{"compound": "LiH(001) surface", "space_group": "Fm-3m", "system": "16.1 Å film", "method": "RPBE", "electron affinity [eV]": 1.55}